crystal	symmetry	system	theory	calculated band gap [eV]	measured
2H-PbI2	-	-	HSE06@PBE	2.8	band gap 2.3 eV
CrPt3Se8	P2/m	two-dimensional structure, 2L	HSE06	0.0	-